First-principles data

* tI32-BaGe3: WC electronic density of states near the Fermi level (within about 0.4 eV) 0.424 states/eV per atom
* Ta3Nb3W4Mo4 (Cmmm): PET-MAD-S 1.6 (machine-learned potential) volume per atom 16.7 A^3/atom
* CaRh2Si2 (I4/mmm), (100) face, film 8.1 angstroms in thickness: r2SCAN+SOC (remark: doubtful: it includes the strain energy of another functional's geometry) surface formation energy 1.78 J/m²
* WInO4 (I41/a): AM05 electronic density of states near the Fermi level (within about 0.4 eV) 0.387 states/eV per atom
* Zr4C3P (R-3m), (11-20) surface, 8.4 Å film: MACE-MPA-0 (machine-learned potential) surface formation energy 2.50 J/m²
* CuAg3V4O12 (Immm): r2SCAN volume per atom 10.1 A^3/atom
* WCr4 (I4/m): PBEsol calculated E_g 0.00 eV
* Sr2ZnNSb (P21/m), neutral antimony-on-zinc antisite, 30-site supercell, all Δμ = 0 relative to the elemental phases: PBEsol E_form 1.54 eV
* AgC4NH3I (P-1), neutral iodine-site vacancy, simulation box of 60 atoms: r2SCAN+D3(BJ) mean radial displacement of the defect's first coordination shell (positive outward) 0.447 Å, greatest distance moved by any host atom 0.938 Å
* CoPtNi4 (Cmmm): SevenNet-0 (machine-learned potential) incompressibility 260 GPa
* YHOS (P21/m), (010) face, film 5.8 angstroms in thickness: PBEsol surface formation energy 0.83 J/m²
* Ta3MoGa2C2 (P3m1): PBEsol E_form -0.49 eV per atom